Computed values

| Formula | Space group | Theory | Remark | Computed extension of empty surface states into the gap from the conduction band edge [eV] | Computed extent of occupied surface states into the band gap [eV] | Computed part of the energy gap Eg taken up by surface states [eV] |
|---|---|---|---|---|---|---|
| CdGaSbTe | Pmn2₁, no. 31 | a search for surface states (r2SCAN) | - | 0.00 | 0.01 | 0.01 |
| Ba₃P₆O₆N₈ | P3̄, no. 147 | a search for surface states (r2SCAN) | may differ on a face or cut of like energy | 1.47 | 0.00 | 1.47 |
| Ca2Ta2O7 | Fd-3m | a search for surface states (r2SCAN) | a learned potential puts a cut that couldn't be used 0.17 J/m² lower | 2.07 | 0.03 | 2.10 |
| In₂AlSb₃ | I4̄m2, no. 119 | a search for surface states (r2SCAN+rVV10) | may differ on a face or cut of like energy | 0.00 | 0.00 | 0.00 |
| MgZnO2 | P3m1 | a search for surface states (r2SCAN) | may differ on a face or cut of like energy | 0.00 | 0.25 | 0.25 |
| Ag₂Al₂Te₃Se | C2, no. 5 | a search for surface states (r2SCAN+rVV10) | may differ on a face or cut of like energy | 0.00 | 0.00 | 0.00 |